Calculated properties

r2SCAN predicts that hexagonal intermetallic LaPd4Zn (space group P-6m2) has a volume of 18.3 Å³ per atom.

PBEsol predicts that tetragonal InPd6Te (indium palladium telluride) (space group P4/mmm) has a volume of 15.9 Å³ per atom.

PBEsol predicts that monoclinic ordered Rb0.5K0.5C (space group Cc) has a volume of 26.4 Å³ per atom.

HSE12s+SOC gives monoclinic Pt4AgPdSi2 (platinum silver palladium silicide) (space group Cm) a volume of 15.0 Å³ per atom.